At the r²SCAN level, K-site Ra (site 2 of 2) in Cl6K2NaSb (No. 146) (1-in-8 replacement) shows a total spin moment per cell of 1 μ_B and a largest atomic spin magnetic moment of 0.135 μ_B.

According to GGA-PBEsol, Rh-site Cu in Al3CoNiRh (No. 99) (1-in-4 replacement) (remark: doubtful) has a total spin moment per cell of 1.107 μ_B.

At the HSEsol level, Br-site Se in Br6Cs2V (No. 225) (1-in-24 replacement) shows a total spin moment per cell of 3 μ_B and a largest atomic spin magnetic moment of 1.084 μ_B.

At the r²SCAN+D3(BJ) level, Te-site Sb in Cl2Mg2Te (No. 166) (1-in-7 replacement) (remark: doubtful: the moment doesn't fit the electron count, so bands are partly filled on this k-mesh) shows a total spin moment per cell of 0.556 μ_B and a largest atomic spin magnetic moment of 0.139 μ_B.

According to r²SCAN+D3(BJ)-ATM, Hg-site Ag in As2HgO7Sr (No. 2) (1-in-4 replacement) has a total spin moment per cell of 1 μ_B and a largest atomic spin magnetic moment of 0.504 μ_B.

At the BLYP level, Ir-site Pt in B2IrO6Rh (No. 148) (1-in-4 replacement) shows a total spin moment per cell of 1 μ_B and a largest atomic spin magnetic moment of 0.403 μ_B.

According to LDA+U, Ag-site Cr in delafossite AgInO2 (25% Cr substitution) (remark: doubtful: the moment doesn't fit the electron count, so bands are partly filled on this k-mesh) has a total spin moment per cell of 4.815 μ_B and a largest atomic spin magnetic moment of 4.220 μ_B.

According to LDA, Se substituting for Bi (site 2 of 2) in BaBiO3 (R3) (1 in 8) (remark: doubtful: a missing or small moment may come from starting with too little spin, or none) has a total spin moment per cell of 0.004 μ_B and a largest atomic spin magnetic moment of 0.000 μ_B.

According to LDA, a neutral vacant Ge site (site 1 of 3) in ordered Ge1.5Si1.5N4 (No. 9) (28-atom supercell) has a total spin moment per cell of 2.005 μ_B and a largest atomic spin magnetic moment of 0.573 μ_B.

At the LDA level, W-site Mo in Mn4NbW (No. 216) (1-in-4 replacement) (remark: doubtful) shows a total spin moment per cell of 0.034 μ_B.

At the GGA-PBEsol level, Sc substituting for Mg in wolframite-type MgWO4 (P2/c) (1 in 4) shows a total spin moment per cell of 1 μ_B and a largest atomic spin magnetic moment of 0.185 μ_B.

At the GGA-PBEsol level, Al substituting for Pt in BaPt (P63/mmc) (6.25% Al) (remark: doubtful) shows a total spin moment per cell of 0.472 μ_B and a largest atomic spin magnetic moment of 0.006 μ_B.

At the AM05 level, Y-site Ca (site 1 of 2) in LaO9Sc3Y2 (No. 1) (1-in-4 replacement) shows a total spin moment per cell of 1 μ_B and a largest atomic spin magnetic moment of 0.416 μ_B.

According to optPBE-vdW, In-site Pb (next to 1 In and 3 S) in GaIn3S3Se (No. 6) (1-in-12 replacement) has a total spin moment per cell of 0.998 μ_B and a largest atomic spin magnetic moment of 0.192 μ_B.

According to r²SCAN, a neutral vacant Si site (site 1 of 5) in C6Si5Sn (No. 8) (36-atom supercell) (remark: doubtful: the run may have ended in a false, metastable or unconverged electronic or spin state) has a total spin moment per cell of 2 μ_B and a largest atomic spin magnetic moment of 0.374 μ_B.

At the PBEsol+SOC level, neutral antisite Mn on the Li sublattice in LiMnO4 (No. 63) (48-atom supercell) (remark: doubtful: the moment doesn't fit the electron count, so bands are partly filled on this k-mesh) shows a total spin moment per cell of 5.317 μ_B, a largest atomic spin magnetic moment of 3.433 μ_B and a magnitude of the largest atomic orbital magnetic moment of 0.009 μ_B.

At the GGA-PBEsol level, Mg-site Ag in α-PbO2-type F2Mg (1-in-8 replacement) shows a total spin moment per cell of 1 μ_B and a largest atomic spin magnetic moment of 0.594 μ_B.

According to r²SCAN, Si substituting for O (site 3 of 3) in MgLa2TiO6 (P21/c) (1 in 24) has a total spin moment per cell of 2 μ_B and a largest atomic spin magnetic moment of 0.615 μ_B.

At the HSE level, Te-site As (site 3 of 4) in MgS3Te4Zn6 (No. 8) (1-in-12 replacement) (remark: doubtful) shows a total spin moment per cell of 0.500 μ_B and a largest atomic spin magnetic moment of 0.104 μ_B.

At the GGA-PBEsol level, a neutral Cr-on-Mn antisite in MnCr2Se4 (P-1) (28-atom cell) shows a total spin moment per cell of 1 μ_B and a largest atomic spin magnetic moment of 3.881 μ_B.

At the GGA-PBEsol level, Pb-site vanadium in PbSe2 (No. 140) (12.5% V substitution) (remark: doubtful: the moment doesn't fit the electron count, so bands are partly filled on this k-mesh) shows a total spin moment per cell of 1.16 μ_B and a largest atomic spin magnetic moment of 1.263 μ_B.

According to optPBE-vdW, Ce-site Na in fluorite CeO2 (1-in-16 replacement) has a total spin moment per cell of 3 μ_B and a largest atomic spin magnetic moment of 0.225 μ_B.

According to r²SCAN, a neutral vacant P site (site 2 of 2) in ordered GaP0.6As0.4 (No. 44) (50-atom supercell) has a total spin moment per cell of 1 μ_B and a largest atomic spin magnetic moment of 0.183 μ_B.

According to BLYP, Re substituting for Si (site 1 of 2) in alpha-Si3N4 (P31c) (1 in 12) has a total spin moment per cell of 1 μ_B and a largest atomic spin magnetic moment of 0.370 μ_B.

At the HSE level, F substituting for O in Gd2BiO2 (I4/mmm) (10% F) shows a total spin moment per cell of 70.01 μ_B and a largest atomic spin magnetic moment of 6.927 μ_B.

According to LDA, Ga substituting for Ca in CaF2 (Pnma) (1 in 8) has a total spin moment per cell of 1 μ_B and a largest atomic spin magnetic moment of 0.550 μ_B.

At the BEEF-vdW level, a neutral Ni vacancy (site 2 of 2) in LiNiF3 (R-3) (40-atom cell) shows a total spin moment per cell of 0.001 μ_B and a largest atomic spin magnetic moment of 1.658 μ_B.

According to GGA-PBEsol, Li-site Zn in ClLi (No. 216) (1-in-27 replacement) has a total spin moment per cell of 1 μ_B and a largest atomic spin magnetic moment of 0.369 μ_B.

At the N12 level, Se-site As (2-fold site) in Ge2Na2Se6Zn (No. 69) (1-in-24 replacement) shows a total spin moment per cell of 1.002 μ_B and a largest atomic spin magnetic moment of 0.329 μ_B.

At the SCAN+rVV10 level, S-site P (next to 3 In and 1 Mg) in In4MgMnS8 (No. 160) (1-in-16 replacement) (remark: not the ground state) shows a total spin moment per cell of 9 μ_B and a largest atomic spin magnetic moment of 4.264 μ_B.

According to GGA-PBEsol, a neutral Te vacancy (3-fold site) in Ca2NiTe4O10Cl2 (P-1) (38-atom cell) has a total spin moment per cell of 4 μ_B and a largest atomic spin magnetic moment of 0.887 μ_B.

According to r²SCAN+rVV10, As-site Ni in AsBiSe3 (No. 160) (1-in-7 replacement) (remark: doubtful: the moment doesn't fit the electron count, so bands are partly filled on this k-mesh) has a total spin moment per cell of 2.036 μ_B and a largest atomic spin magnetic moment of 1.351 μ_B.